According to the RPA on formation and cohesion (on PBEsol's orbitals), calcium cobalt germanide (CaCo₂Ge₂) (space group No. 139) has a cohesive energy in the random-phase approximation of 3.93 eV per atom.
At the r2SCAN+rVV10 level, CoMn₂O₄ (cobalt manganite) (space group No. 8) shows a ρ of 5.30 g/cm^3, a formation energy ΔEcp relative to the most competing phases of 28 meV atom⁻¹ and an energy of cohesion of 5.19 eV per atom.
At the r2SCAN level, sodium cadmium oxide (Na₂CdO₂) (space group No. 5) shows a ρ of 4.45 g/cm^3 and an energy of cohesion of 3.09 eV per atom.
According to r2SCAN, silver strontium iodide (AgSrI) (space group No. 62) has a ρ of 5.40 g/cm^3, a formation energy ΔEcp relative to the most competing phases of 216 meV atom⁻¹ and an energy of cohesion of 2.88 eV per atom.
According to r2SCAN, the Yb-Mg-Pb compound YbMgPb (space group No. 62) has an E_f of -0.53 eV per atom.
According to PBE, EuO (europium monoxide) (space group No. 225) has an E_f of -2.79 eV per atom. In the lab, it shows a formation enthalpy of -592 kJ/mol (298 K).
At the r2SCAN level, the Mg-Ag compound Mg₅Ag (space group No. 189) shows a magnetic moment per atom of 0.00 μB/atom.
According to r2SCAN+rVV10, LiAlTe₂ (lithium aluminum telluride) (space group No. 92) has a ρ of 3.90 g/cm^3, a formation energy ΔEcp relative to the most competing phases of 47 meV atom⁻¹ and an energy of cohesion of 3.37 eV per atom.
According to HSE06, LaSeS (space group Immm) has a theoretical electronic band gap of 2.03 eV.
According to r2SCAN, the Lu-Pd-In compound LuPdIn (space group No. 189) (spin-paired calculation) has a ρ of 10.58 g/cm^3, an energy of cohesion of 4.47 eV per atom and a N(EF) of 0.699 per eV per atom.
At the r2SCAN+U level, potassium palladium chromium fluoride (KPdCrF₆) (space group No. 163) shows a ρ of 3.55 g/cm^3 and a formation energy ΔEcp relative to the most competing phases of 20 meV atom⁻¹.
At the HSE06 level, Zn(OH)F (zinc hydroxyfluoride) (space group No. 4) shows a theoretical smallest direct gap of 4.95 eV.
According to PBE, Rh3Te4 (space group Fd-3m) has a cell volume per atom of 24.1 Å³ per atom.
According to PBE linear response, mean field, manganese nickel nitride (MnNi₃N) (space group No. 221) (transition: Curie) has a linear-response mean-field estimate of the Curie point of 166 K.
According to r2SCAN, SrPtO3 (space group R-3) has a cell volume per atom of 14.1 Å³ per atom.
According to r2SCAN, AgCs₂SbF₁₁ (space group No. 1) (remark: the magnetic order is undecided) has a largest site-resolved magnetic moment of 0.42 Bohr magnetons, a μ0M of 0.04 T and a FM stabilisation energy against the most favourable competing order of 0.0 meV per magnetic atom.
According to PBE, MnF₃ (manganese(III) fluoride) (space group No. 221) has a ρ of 3.22 g/cm^3, a formation energy ΔEcp relative to the most competing phases of -92 meV atom⁻¹, an energy of cohesion of 4.29 eV per atom and a N(EF) of 0.14 per eV per atom. In the lab, MnF3 (C2/c) shows a cohesive energy of 4.12 eV per atom (heats of formation). In the lab, MnF3 (triclinic, distorted rhombohedral, P-1) shows a density of 3.66 g/cm³ (powder, X-ray diffraction).
At the HSE06 level, lithium copper tantalum selenide (Li₂CuTaSe₄) (space group No. 28) shows a cell volume per atom of 28.2 Å³ per atom.
At the PBE level, Ta4Cu3Al3Si2 (space group Pm) shows a magnetic moment per atom of 0.00 μB/atom.
According to r2SCAN+rVV10, rubidium platinum sulfide (Rb₂Pt₃S₄) (space group No. 69) has a ρ of 6.68 g/cm^3, a formation energy ΔEcp relative to the most competing phases of 16 meV atom⁻¹ and an energy of cohesion of 4.42 eV per atom.
According to r2SCAN+D4, Bi₂SeS₂ (space group No. 160) has a cell volume per atom of 27.3 Å³ per atom.
At the r2SCAN level, the Co-Ni compound Co₅Ni₃ (space group No. 194) shows a cell volume per atom of 10.7 Å³ per atom.
At the HSEsol level, stannite HgCu₂SiTe₄ shows an E_f of -0.23 eV per atom.
According to r2SCAN, TaHfCdRbO₆ (space group No. 11) has a ρ of 8.31 g/cm^3, a formation energy ΔEcp relative to the most competing phases of 68 meV atom⁻¹ and an energy of cohesion of 6.07 eV per atom.
According to G₀W₀@r2SCAN, before the exciton, Ga₅AlB₆O₁₈ (space group No. 147) has a theoretical G₀W₀ quasiparticle gap (excitonic effects neglected) of 7.44 eV.
At the HSE06 level, Sr3WO6 (space group Fm-3m) shows a theoretical electronic band gap of 4.24 eV.
According to PBE, perovskite mercury titanate (space group No. 167) has an E_f of -1.84 eV per atom.
According to r2SCAN+rVV10, strontium cadmium iodide (SrCd₂I₆) (space group No. 164) has an E_f of -1.09 eV per atom.
According to r2SCAN, NaMn3O6 (space group P1) has a cell volume per atom of 10.8 Å³ per atom.
At the r2SCAN level, CrCsICl₂ (space group No. 140) shows a cell volume per atom of 31.5 Å³ per atom.
At the DD-r2SCANH with spin-orbit coupling level, lithium copper vanadium oxide (LiCu₂VO₄) (space group No. 7) shows an excess of the smallest direct bandgap over the fundamental bandgap at the DD-r2SCANH level of 0.16 eV.
According to r2SCAN+U, Zn3FeInO6 (space group R3m) has a cell volume per atom of 11.9 Å³ per atom.